We ran rev-vdW-DF2 on AlH(CH₃)Br* on Al-terminated Al₃Ta(110) and found that its C-H bond length within the adsorbate is 1.10 Å and its Al-H bond length within the adsorbate is 1.81 Å.
When CH₄(ads) on PtSi(011) (b < a < c setting) with outermost Si layer is calculated with rev-vdW-DF2, the C-H bond length within the adsorbate is 1.10 Å.
We ran rev-vdW-DF2 on CH3F adsorbed on Rh(211) and found that its C-H bond length within the adsorbate is 1.10 Å and its C-F bond length within the adsorbate is 1.43 Å.
We ran rev-vdW-DF2 on SiI₃CH₃(ads) on Si-terminated WSi₂(112), tetragonal phase and found that its C-H bond length within the adsorbate is 1.10 Å, its C-Si bond length within the adsorbate is 1.87 Å and its longest Si-I bond length within the adsorbate is 2.50 Å.